DFT results

AgSc2AsSe2 (I-4m2) was studied in vdW-DF-C09, where its theoretical smallest direct gap equals 1.460 eV.

YZrTe (P4/nmm) was studied in MACE-MPA-0 (machine-learned potential), where its elastic constant C11 equals 84.96 GPa, its elastic constant C12 equals 96.57 GPa, its elastic constant C13 equals 46.15 GPa, its elastic constant C33 equals 109.5 GPa and its elastic constant C44 equals 31.94 GPa.

Ga3AlBN5 (R3m) was studied in r²SCAN, where its density equals 5.192 g/cm³, its mean distance to the nearest neighbour equals 1.814 Å, its lattice constant a equals 3.062 Å, its lattice constant c equals 37.47 Å and its mean distance from the N site to its first shell of neighbours equals 1.875 Å.

Al2Cs2S3Se (Pm, no. 6) was studied in r2SCAN+D4 (remark: doubtful), where its hole mass (harmonic mean over directions) equals 3.186 m_e.